Task: estimate the rev-vdW-DF2 result for the reaction Pt(CH3)2(CO)2* → Pt(CH3)(CO)2* + CH3* on Si-terminated PtSi(011) (axes b < a < c) precovered with 3.8 N(CH3)2 per nm² (supercell area of 1.58 nm²) (remark: this method missed its lab check on clean surfaces' barriers).
Answer: activation energy from the adsorbed reactant 0.48 eV, transition-state energy referenced to the vapour-phase reactant -0.25 eV and change in transition-state energy from the clean surface, with both energies relative to the gas 0.80 eV

Task: estimate the r2SCAN+rVV10 result for a surface O atom (bonded to Si, and to Ga of the adsorbate; 0.3 Å below the adsorbate-free surface's top heavy atom) beside the adsorbed product of the step O-Ga(NMe2)2* + H → O-Ga(NMe2)* + HNMe2 (earlier: Ga(NMe2)3 monomer binds at O-H and loses NMe2 as HNMe2) on α-cristobalite SiO$_{2}$(101) with 4.9 Q³ silanols/nm² (coverage 0.61 × 10¹⁴ cm⁻²) (remark: the product may have lower forms).
Answer: O-Si bond distance 1.59 Å and O–Ga bond length to the adsorbate 1.82 Å

Task: estimate the RPBE on rescaled rev-vdW-DF2 geometries result for an interstitial C atom in the subsurface layers of the Ni/Si-terminated NiSi(010) slab (b<a<c axes, C at 1.7 atoms per nm², lowest-energy site in the 2.15–4.3 Å depth range) (remark: the same calculation in rev-vdW-DF2 missed its lab check on pure metals; metastable, as a structure with a displaced host atom lies lower).
Answer: energy of absorption of carbon with respect to gaseous CH$_{4}$ minus 2 H$_{2}$ (negative when exothermic) 4.04 eV and energy with respect to surface-adsorbed C 1.96 eV

Task: estimate the BEEF-vdW on rev-vdW-DF2 geometries result for an ordered monolayer of the phosphonic acid C12H27O3P (R-PO(OH)2 → RPO3H* + ½ H2, R = dodecyl) on unfunctionalized NiAl(110) (packing density 3.46 molecules/nm², 2 per supercell) (remark: not checked against measurements).
Answer: grafting energy per molecule from the vapour onto the ungrafted surface (favourable when negative) -2.85 eV and work function of the bare surface 4.91 eV

Task: estimate the rev-vdW-DF2 result for the reaction MoH2Cp2* + H* → MoHCp2* + H2* on Mo/Si-terminated tetragonal MoSi2(110) (remark: this method missed its lab check).
Answer: ΔE‡ from the separately adsorbed reactants 0.36 eV

Q: What does ωB97M-V/SMD//B3LYP-D4 with no outer waters give for RuI$_{2}$(H$_{2}$O)$_{4}$⁺ (aq) (spin-1/2 octahedral complex)?
A: The WBI_min(Ru–I) is 0.49, the Ru–I Wiberg bond index (highest value) is 0.50 and the Ru–O(water) Wiberg bond order is 0.40.

Q: What does r2SCAN ΔSCF on r2SCAN+rVV10 geometries give for a C atom (in C6H19N2Si, which has no bond to the surface; bonded to 3 H and N; C-N 1.46 Å) of reacted SiMe2(NMe2)2 (turned into C6H19N2Si (with H from the slab, with no bond to the surface)) on hydroxyl-covered anatase TiO$_{2}$(001) with a terminal OH density of 4.7 × 10¹⁴ cm⁻² (coverage 0.78 × 10¹⁴ cm⁻²) (remark: not checked against measurements; the real surface's full reconstruction is left out; other products may be lower)?
A: The C 1s XPS chemical shift vs. C bonded to 3 H and one N in gas-phase BDMADMS is 0.09 eV.

Task: estimate the harmonic transition-state theory on RPBE//rev-vdW-DF2 result for CH$_{2}$CH(O)CCH* + O* → CHCCH(CH)O* + OH* on Rh(100).
Answer: log₁₀(k$_{1}$/s⁻¹), forward step, per site with θ = 1 for each adsorbed reactant, T = 200 °C 2.1, log₁₀(k$_{1}$/s⁻¹), forward step, per site with θ = 1 for each adsorbed reactant, T = 300 °C 4.0, log₁₀(k$_{1}$/s⁻¹), forward step, per site with θ = 1 for each adsorbed reactant, T = 400 °C 5.2 and log10 of the reverse reaction rate per site in s⁻¹ at unit coverages and 300 °C 3.4

Q: What does HSE06 on r2SCAN+rVV10 geometries give for (La, Mo) co-doped monoclinic Hf$_{0.5}$Zr$_{0.5}$O$_{2}$ (P21/c) with 12.5% La and 6.25% Mo on the cation sites (σ = 0, single SQS configuration, Hf$_{13}$Zr$_{13}$La$_{4}$Mo$_{2}$O$_{64}$) (remark: not checked against measurements; the monoclinic phase is strongly distorted)?
A: The offset of the highest occupied level from that of the polar Pca2_1 phase, aligned at the anions is -0.05 eV and the lowest unoccupied level relative to that of the polar Pca21 phase, aligned at the anions is 0.03 eV.

Q: What does DFT (PBEsol) give for the band of the torsion of OH bonded to Ga (the 2nd highest in wavenumber of 3 such; one mode per cell) at the reacting site after the step O-H* + MoO2Cl2 → O-MoO2Cl* + HCl on GaAs(110) with 1 ML OH atop surface Ga and 1 ML H atop surface As (one per site) (1.4 nm² surface cell) (remark: not checked against measurements; the product may have lower forms; rough, from few k-points)?
A: The IR band intensity per simulation cell (sum over both field directions parallel to the surface) is 130 km/mol.

Task: estimate the CCSD(T)//ωB97X-D3(BJ) result for the gas-phase dissociative electron attachment e⁻ + Ta(NtBu)F → Ta(NtBu) + F⁻ (remark: not checked against measurements).
Answer: thermodynamic threshold energy at 0 K 2.75 eV

Task: estimate the r2SCAN on r2SCAN+rVV10 geometries result for the reaction Si-O + HCl → Si-Cl + H-O of one molecule with one Si-O bond in SiOₓ glass (x = 1.75, simulated as Si$_{40}$O$_{70}$) (lowest among the bonds of this kind examined) (remark: barely checked against measurements; the glass is a bond-switching model; probably about 0.2 eV too low, to judge by coupled cluster on molecules).
Answer: energy of the transition state with respect to the separated reactants (free molecule and glass) 0.53 eV

Task: estimate the ωB97X-D3(BJ) result for the product adduct in the gas-phase ligand-exchange reaction of TiHBr$_{3}$ with SiH$_{4}$ to give TiH$_{2}$Br$_{2}$ and SiH$_{3}$Br (singlet state).
Answer: scissile Ti–Br bond distance 2.65 Å, Mayer bond order (MBO) of the Ti–Br bond cleaved during the reaction 0.44, scissile Si–H bond distance 2.58 Å, Mayer bond order (MBO) of the Si–H bond cleaved during the reaction 0.05, distance between the Ti and H atoms that become bonded in the reaction 1.66 Å and bond order (Mayer) of the Ti–H bond formed on going from reactants to products 0.84

Task: estimate the DFT-LDA result for the PtSSe-on-SnS$_{2}$ bilayer with the PtSSe layer ordered Se-Pt-S upward, in the intermediate stacking midway between AbC AbC and AbC BcA (sites labeled bottom to top, uppercase for anions and lowercase for cations, strained to the same lattice parameter) (remark: not checked against measurements).
Answer: stacking energy relative to AbC AbC 22.92 meV per unit cell, interlayer gap Δz between the interfacial atomic planes 2.933 Å and electrostatic potential offset between vacuum plateaus (top minus bottom) -684.6 mV

Q: What does LAK on r2SCAN geometries give for an In atom (neighbours O at 2.06, 2.08, 2.15, 2.24, 2.40 and 2.56 Å; nearest metal Ga at 3.06 Å; 5.25 Å from the defect) at an O vacancy holding one H (charge 0; as H on metal; the missing O was bonded to 3 In and 1 Ga; nearest metals Ga at 2.1 Å, In at 2.5 Å, In at 2.7 Å, In at 3.2 Å and In at 3.2 Å) in a-InGaO (In:Ga = 1:1) (remark: not checked against measurements; a learned potential made the glass; the isotropic part lacks core polarization; this form is never the stable one in HSE06)?
A: The ¹¹⁵In isotropic hyperfine coupling constant is 23.3 MHz, the weakest principal hyperfine coupling to the indium-115 nucleus is 19.6 MHz, the principal value of A(¹¹⁵In) with the second-largest magnitude is 20.1 MHz and the ¹¹⁵In hyperfine coupling tensor principal component (largest in magnitude) is 30.2 MHz.

Task: estimate the HSE06-D3(BJ)//r2SCAN+rVV10 result for the etch step *GaF + *NH + HCl(g) → *GaF-Cl + *NH-H (HCl splitting its H-Cl bond over GaF and NH) on GaN(10-10), with one F on each top Ga and one H on each top N (0.99 nm² cell).
Answer: calculated electronic gap of the starting thin slab model, counting surface states 3.85 eV, position of the slab's highest filled level prior to reaction, with the vacuum level set to zero -8.71 eV, pre-reaction lowest unoccupied energy level of the slab with respect to vacuum -4.86 eV, calculated energy gap E$_{g}$ of the thin slab with its surface states at the transition state 3.86 eV and calculated bandgap of the thin slab with surface states in the adsorbed-product configuration 3.86 eV

Task: estimate the TASK on r2SCAN geometries result for Si$_{3}$Ge in the P-4m2 structure with 1.56% substitution of Ge by C (1.9×10²⁰ cm⁻³) (periodically doped ordered alloy, neutral impurities, r2SCAN cell parameters from before doping, excluding SOC) (remark: not checked against measurements).
Answer: E$_{V}$(doped) − E$_{V}$(undoped) with the host cores aligned -0.005 eV, valence-band-edge spectral weight after doping 98 %, projection of the VBM state onto C 0.3 %, ΔE$_{C}$ on doping (host-core aligned) 0.001 eV, CBM spectral weight 98 % and C contribution to the conduction band minimum 0.6 %

Task: estimate the r2SCAN on HSE06 geometries result for the Si$_{\mathrm{Hf}}$–Li$_{\mathrm{i}}$ pair in monoclinic hafnium dioxide (charge 0, spin 1/2, about C1 symmetry, nucleus: O with 1 Li at 2.04 Å and 3 Hf at 2.10 to 2.15 Å, 2.87 Å from the atom with the most spin) (remark: this charge is never the stable one; in a test radical the isotropic part was over 25% off the all-electron value).
Answer: ¹⁷O isotropic hyperfine coupling constant -36.8 MHz and anisotropic ¹⁷O hyperfine coupling constant b (A∥ = a + 2b) -5.14 MHz

Task: estimate the r2SCAN+rVV10 result for individual Re atom on a free-standing 1H-WS$_{2}$ monolayer in which O occupies one S site of the upper S plane (remark: this method missed its lab check; a lower state that displaces an atom of the sheet isn't counted).
Answer: E$_{ads}$ at the most favorable site, referenced to the isolated atom, positive for binding 2.48 eV, energy at the most stable site relative to bulk Re 5.47 eV and energy change from an adatom on the pristine sheet to the most stable site -1.34 eV

Task: estimate the BEEF-vdW on rescaled rev-vdW-DF2 geometries result for Nb replacing one Ni atom at a depth of 3.8 Å in Ni-terminated δ-Ni$_{2}$Si(100) (lattice parameters b < a < c) (remark: the same calculation in rev-vdW-DF2 missed its lab check on pure metals; the clean slab may be magnetic; a whole plane shifted sideways, so it may depend on the slab's size).
Answer: Nb-on-Ni substitutional formation energy E$_{form}$ with chemical potentials from the elemental solids (Ni ferromagnetic) 1.19 eV

Task: estimate the rev-vdW-DF2 result for the reaction CH3OH* → CH3O* + H* on Ru(10-15) precovered with 1.8 acac per nm² (1.69 nm² cell, acac: acetylacetonate) (remark: this method missed its lab check on clean surfaces' barriers; the barrier may be too high, as the path starts above the reactants' lowest state).
Answer: activation energy from the adsorbed reactant 1.24 eV and reverse E$_{a}$ relative to isolated adsorbed products 1.82 eV

Q: What does DFT (r2SCAN) give for a Ga atom (with a share of the trapped electrons; neighbours O at 1.84, 1.95 and 2.05 Å; nearest metal Ga at 2.63 Å; 1.49 Å from the defect) at an O vacancy (charge 0; the missing O was bonded to 3 Ga; nearest metals Ga at 1.5 Å, Ga at 1.5 Å, Ga at 2.4 Å, Ga at 3.0 Å and Ga at 3.0 Å) in a-InGaO (In:Ga = 1:2) (remark: a learned potential made the glass)?
A: The change in s-orbital occupation in the atomic sphere relative to the same atom in the defect-free structure is 0.13.

Q: What does ωB97M-V/SMD//B3LYP-D4 give for the first intermediate in the aqueous cleavage of the Si-N bond of Si(NH2)F2-N(SiH3)2 (a cluster model of silicon nitride) by HO2⁻ (keeping its O-O bond) (3 further explicit waters, etchant at 1 mol/L, associative path; at this point: adduct)?
A: The Wiberg bond order (WBO) of the silicon–nitrogen bond to the leaving group is 0.70, the IAO atomic charge at the Si centre is 1.85 e, the q$_{IAO}$(leaving N) is -1.32 e and the Wiberg bond order (WBO) of the new silicon–oxygen bond is 0.61.

Task: estimate the RPBE ΔSCF on r2SCAN+rVV10 geometries result for a Cl atom (bonded to 3 Mo of the surface) of reacted ClF3 (split into Cl (on Mo) and 3 × F (on Mo)) on Mo(110), with half a layer of O in threefold hollows (2×1) (coverage 0.89 per nm²) (remark: its lab check passed, but had no case like this; other products may be lower).
Answer: Cl 2p3/2 binding energy (referenced to the Fermi level, calibrated to one measured line) 198.77 eV